Calculated properties

At the r2SCAN + harmonic transition-state theory level, N_2O≡Si dangling bond near the Si(001)/Si4O5N2 interface (1.9 Å into the amorphous Si4O5N2 from interface 1, total charge 0, reaction: Si-H + H′2 → Si-H′ + HH′) (remark: one path at one site in one model; only H's modes are counted; no tunnelling; not checked against measurements) shows a forward kinetic isotope effect, kH/kD, at 125 °C of 1.5, a forward kinetic isotope effect, kH/kD, at 400 °C of 1.8, a kr,H/kr,D at 125 °C of 1.5 and a kr,H/kr,D at 400 °C of 1.8.